Simulation summary

Crystal & Symmetry & Case & Theory & Remark & Result \\
\hline
Ga2Al2AsSb3 & Pmm2 & Si substituting for Ga (next to 2 As and 2 Sb), 1 in 8 & r²SCAN+D3(BJ) & - & calculated largest E_g near the Fermi energy 0.319 eV; calculated gap between the highest occupied and lowest unoccupied levels 0.000 eV \\
tetragonal YIn6GaN8 & P-42m, #111 & neutral lithium at an interstitial site (Li_i), 32-atom cell, μ_i = μ_i(pure element) & r²SCAN & - & formation enthalpy 0.04 eV \\
monoclinic MnAl11Au & Cm, #8 & - & GGA-PBEsol & - & mean density of states in a window of roughly ±0.4 eV centred on E_F 0.437 states/eV per atom \\
trigonal Ru5RhPt2(11-20) & P3m1, #156 & slab thickness = 6.8 Å & HSE & doubtful: it includes the strain energy of another functional's geometry & surface energy 3.05 J/m2 \\
cubic Hf4Co7Ge6 & Im-3m, #229 & nickel atom occupying a cobalt lattice site (NiCo) (6-fold site), x_Ni = 14.3% & DFT-LDA & - & mean density of states in a window of roughly ±0.4 eV centred on E_F 0.581 states/eV per atom \\
tetragonal Hf2Zn & I4/mmm, #139 & titanium atom occupying a hafnium lattice site (TiHf), 1 out of 18 & N12 & - & ΔE_sub 0.16 eV \\
BaSn2Te3 & P-3m1 & - & GGA-PBEsol & - & average electron effective mass 0.17 m_0 \\
TbPd2Sn & Fm-3m & - & r²SCAN & - & mean density of states in a window of roughly ±0.2 eV centred on E_F 0.533 states/eV per atom; average v_F 4.694 10⁵ m/s; near-E_F spin polarization -6.34 %; highest spin moment of any atom 5.865 Bohr magnetons \\
rhombohedral BaSrIn2I6 & R3, #146 & - & DFT-LDA & - & formation energy per atom -1.47 eV/atom \\
tetragonal YRuIrSi2 & I-4m2, #119 & - & HSE & - & mean density of states in a window of roughly ±0.4 eV centred on E_F 0.262 states/eV per atom; G_H 113.4 GPa; polycrystalline Young's modulus (Hill) 280.7 GPa; C11 339.9 GPa; C12 127.7 GPa; C13 97.41 GPa \\
monoclinic UCu2P2O10 & C2/m, #12 & neutral oxygen vacancy defect (VO) (site 1 of 4), 30-atom cell, μ_i = μ_i(pure element) & GGA-PBEsol & - & formation enthalpy 3.42 eV \\
AuInSn & F-43m & Zn substituting for In, 1 in 8 & PET-OMat-S (machine-learned potential) & - & ΔE_sub 0.08 eV \\
tetragonal Hf5Zn & P4/mmm, #123 & neutral zinc vacancy defect (VZn), Zn-rich environment, 24 atoms per supercell & SevenNet-0 (machine-learned potential) & - & formation enthalpy 1.43 eV \\
CoSn2 & I4/mcm & Ru substituting for Co, 1 in 8 & r²SCAN & - & mean density of states in a window of roughly ±0.4 eV centred on E_F 0.516 states/eV per atom \\
tetragonal Sc2ZrAl5 & I4/mmm, #139 & - & r²SCAN & - & mean density of states in a window of roughly ±0.2 eV centred on E_F 0.489 states/eV per atom \\
TiPd2 & I4/mmm & Ga substituting for Pd, 1 in 18 & GGA-PBEsol & - & ΔE_sub -0.79 eV \\
monoclinic NiSiO3 & C2/c, #15 & - & GGA-PBEsol & - & formation energy per atom -1.90 eV/atom \\
trigonal CsK2At3(10-10) & P-3m1, #164 & slab thickness = 4.5 Å & r²SCAN+rVV10 & - & ionisation energy 5.06 eV \\
Hf3Si & I-4 & - & GGA-PBEsol & - & mean density of states in a window of roughly ±0.4 eV centred on E_F 0.869 states/eV per atom \\
monoclinic BaAgBiTe3(010) & P2_1/m, #11 & slab thickness = 9.0 Å & HSE & - & mean NN distance 2.954 Å; geometric slab thickness excluding atomic radii 8.017 Å; minimum atomic pair distance r_min 2.758 Å \\
Pt5In2 & Cccm & - & HSE & - & calculated bandgap energy 0.00 eV \\
monoclinic HfZrS2Se2 & Pm, #6 & ultrathin sheet, 2-layer & r²SCAN+D3(BJ) & - & energy of cleavage 0.36 J/m2 \\
hexagonal SrPdTe(11-20) & P-6m2, #187 & slab thickness = 6.9 Å & HSE & - & calculated minimum direct band gap 1.204 eV \\
rhombohedral Nb2V3Fe & R-3m, #166 & - & HSEsol & - & mean density of states in a window of roughly ±0.4 eV centred on E_F 0.542 states/eV per atom \\
MoBiO4 & Pnc2 & (010) surface, 5.4 Å film & GGA-PBEsol & doubtful & workfunction 4.20 eV \\
Mg9LaSc2 & C2/m & - & r²SCAN & - & unit-cell parameter a 10.30 Å; b 5.950 Å; c 10.28 Å \\
tetragonal Cu2InAlTe4 & I-42m, #121 & - & GGA-PBEsol & - & directionally averaged hole effective mass (harmonic mean) 0.121 m_0; G_H 23.01 GPa; polycrystalline Young's modulus (Hill) 60.52 GPa; C11 73.19 GPa; C12 44.95 GPa; C13 44.82 GPa \\
tetragonal Hf4PdCu(110) & P4/mmm, #123 & slab thickness = 4.5 Å & GGA-PBEsol & - & mean density of states in a window of roughly ±0.2 eV centred on E_F 1.249 states/eV per atom \\
SrMgZn & P4/nmm & (001) surface, 8.0 Å film & N12 & doubtful: it includes the strain energy of another functional's geometry & surface energy 0.44 J/m2 \\
tetragonal Ta2Pd9Ni & P4/mmm, #123 & neutral nickel vacancy defect (VNi), supercell of 48 atoms & optPBE-vdW & - & mean density of states in a window of roughly ±0.4 eV centred on E_F 0.570 states/eV per atom; near-E_F spin polarization -21.58 %; highest spin moment of any atom 0.804 Bohr magnetons \\
tetragonal MnZnCr4S8 & I-4m2, #119 & - & r²SCAN-L & - & highest spin moment of any atom 4.157 Bohr magnetons \\
hexagonal ordered Hf0.5Ti0.5N & P6_3/mmc, #194 & neutral titanium vacancy defect (VTi), supercell of 32 atoms & HSE & - & mean density of states in a window of roughly ±0.4 eV centred on E_F 0.155 states/eV per atom \\